Calculated properties

amorphous SiO2 with a surface OH concentration of 4.1 per nm², reaction O-H* + SiMe3(OEt) → O-SiMe2(OEt)* + CH4 (first ligand exchange), lateral cell area of 1.45 nm² by r2SCAN+rVV10 (remark: one patch of a glass that a learned potential made) -> ΔZPE_ads before reaction 0.01 eV, ZPE(separated products) − ZPE(separated reactants) -0.04 eV
mono-F-terminated Si(111), one F per top-layer Si, etch step (*Si)3SiF + H(g) → (*Si)2SiHF + *Si• (H• breaking the Si-Si back bond), A = 1.15 nm² per surface cell by r2SCAN+rVV10 -> zero-point energy correction to the pre-reaction adsorption energy 0.03 eV